Calculations on the (110) facet of MgCu2SiS2Se2 [Fmm2] (5.5 Å slab) with r²SCAN+SOC (remark: doubtful: it includes the strain energy of another functional's geometry) yield a surface formation energy of 0.56 J/m2.

With r2SCAN meta-GGA, we obtain for the (010) facet of calcium oxide (CaO2) [C2/c] (5.3 Å slab) a surface formation energy of 1.51 J/m2.

With DFT (PBEsol), we obtain for the (001) surface of ScCrO3 [Pnma] (7.5 Å film) (remark: not the ground state) a surface formation energy of 1.74 J/m2.

Calculations on the (11-20) facet of BaMoSbO6 [P312] (5.4 Å slab) with r2SCAN meta-GGA yield a surface formation energy of 0.59 J/m2.